Calculated properties

Ce2Fe3CoP4 (C222) was studied in MACE-MPA-0 (machine-learned potential), where its ΔEf equals -1.01 eV/atom. TiNiCuAl (F-43m) (at 8 GPa) was studied in EAM (force field), where its volume per atom equals 13.2 Å3/atom.